compound; space group; case; theory; result
ZrS2; Fd-3m; -; r²SCAN; "shear modulus (Hill average) 30.10 GPa; Young's modulus (Hill average) 73.67 GPa; elastic constant C11 72.67 GPa; elastic constant C12 30.35 GPa; elastic constant C44 38.12 GPa; Poisson's ratio (Hill average) 0.224"
SrLa3Rh8; R3m; Sr_La^{×} (next to 1 La, 12 Rh and 3 Sr), 36-atom simulation cell; GGA-PBEsol; density of states within about 0.4 eV of the Fermi level 0.847 states/eV per atom